[rev-vdW-DF2//r²SCAN+rVV10] TiN(111) terminated by a full O overlayer where the next N plane would sit, with one H per three O, reaction O-H* + HfCpCl3 → O-Hf(C5H5)Cl2* + HCl (HfCpCl3 = trichloro(cyclopentadienyl)hafnium), 0.93 nm² cell (remark: not checked against measurements; other bonds change too): energy of the adsorbed products relative to the separated reactants = -1.00 eV, overall energy change of reaction from isolated reactants to isolated products = -0.66 eV, desorption energy E_des of the gas-phase product = 0.34 eV
[r²SCAN] tantalum disilicide (space group P6_222), manganese interstitial (Mn_i) (remark: not checked against measurements): dissolution energy of Mn, referenced to bulk Mn = 2.38 eV
[r²SCAN+rVV10] otherwise H-covered 4H-SiC(0001) with bilayer steps, reaction SiF4(g) → SiF3* + F* (dissociative adsorption; SiF3 goes to the C atom and F to the Si atom) at an atom of a step's edge and a top atom bonded to it (bare C and bare Si), 2.62 nm² cell: Si–C distance for the bond formed in the reaction, in the product = 1.87 Å, F–Si distance for the bond formed in the reaction, in the product = 1.61 Å
[HSE06] baddeleyite-type hafnium oxide, diffusion of oxygen-site nitrogen via oxygen vacancies, path: the lowest for long-range travel along one line, charge +1 (remark: a rival form or path lies close; not checked against measurements): ΔV_m (> 0 if the migration barrier rises under compression) = -2.6 Å3, strain derivative of the migration barrier for biaxial strain in the (001) plane (tensile positive) = 23 meV/%, strain sensitivity of the diffusion (migration) barrier, ∂E_m/∂ε, uniaxial stress along [100], tension positive = 12 meV/%
[transition-state theory on r²SCAN+rVV10] amorphous SiO2 with 4.1 OH/nm², MoCl5 adsorbed on a full inhibitor layer of 1,2,4-triazole (bound by triazole + OH* → C2H2N3* + H2O; 3.4 per nm²), 1.45 nm² cell, gas at 10 Pa (remark: not checked against measurements; one patch of a glass that a learned potential made; the slab has a lower form; with estimated vibrations): log10 θ_eq of the intact molecule at 400 °C, neglecting reactions = -3.7
[LAK on r²SCAN geometries] a-In–Ga–Zn–O with cation ratio In:Ga:Zn = 5:1:3, O atom (bonded to 2 In, 1 Ga and 1 Zn; 2.65 Å from the defect) at an O vacancy (charge +2; the missing O was bonded to 3 In; nearest metals In at 2.1 Å, In at 2.4 Å, In at 2.5 Å, Ga at 3.1 Å and Zn at 3.5 Å) (remark: such values missed their lab check; a learned potential made the glass): ¹⁷O quadrupolar coupling constant C_Q = 2.95 MHz
[ωB97M-V/SMD//B3LYP-D4] second transition structure along the aqueous reaction pathway for F⁻-mediated Ge–Si scission in SiGe modeled as a Ge(SiH3)(OH)2-SiH3 cluster, 6 further explicit waters, etchant at 1 mol/L, direct path with no adduct; at this point: H transfer: charge of the central Ge in Knizia's intrinsic atomic orbital scheme = 1.34 e, charge of the departing Si atom in the intrinsic atomic orbital basis = -0.08 e
[PBE0-D3(BJ)] gas-phase reaction Rh(MeCp)(CO)2 + H2 → RhH(CO)2 + MeCpH: absolute value of the TS imaginary frequency = 1107 cm-1, r_TS(H-H, breaking) = 1.081 Å, d(Rh-C) of the breaking bond in the transition state = 2.850 Å, d_TS(C-H), forming bond = 1.444 Å, d_TS(Rh-H), forming bond = 1.681 Å
[r²SCAN+SOC] ZrPdSb (space group Pnma), r2SCAN structure, axes b < a < c: Sharvin conductance per unit area through the (111) plane = 0.251 ×10¹⁵ S/m²
[r²SCAN ΔSCF] amorphous InGaZnO4, Zn atom (neighbours O at 1.93, 2.06, 2.11 and 2.44 Å; H at 1.71 Å; nearest metal Zn at 2.72 Å; 1.71 Å from the defect) at an O vacancy holding two H (charge 0; as two H on metals; the missing O was bonded to 2 In, 1 Ga and 1 Zn; nearest metals Ga at 2.1 Å, In at 2.2 Å, Zn at 2.3 Å, In at 2.5 Å and Zn at 3.2 Å) (remark: not checked against measurements; a learned potential made the glass): zinc 2p core-level binding energy minus its mean value in the film without defects = -0.43 eV
[a collision-limit estimate on r²SCAN-D4//PBE0-D3(BJ)] gas-phase reaction SiCl3I → SiCl3 + I (remark: not checked against measurements): upper limit of log10 k∞ (k∞ in s⁻¹) at 200 °C = -14.4, upper limit of log10 k∞ (k∞ in s⁻¹) at 300 °C = -8.9, upper limit of log10 k∞ (k∞ in s⁻¹) at 400 °C = -5.1
[PBEsol ΔSCF on r²SCAN+rVV10 geometries] pristine rhodium (111) substrate, C atom (bonded to H and 2 C, and to Rh of the surface; C-C 1.44 to 1.46 Å, C-surface Rh 2.20 Å) of intact adsorbed Ru(EtCp)2, coverage 1.01 per nm² (remark: not checked against measurements; partly dissociated, with a bond stretched by over 18%): E_B(C 1s) + Φ(adsorbate-free surface) − E_B(C 1s of C bonded to H, 2 C and Ru in gaseous Ru(EtCp)2, heavy neighbors at 1.43, 1.43 and 2.18 Å) = -0.58 eV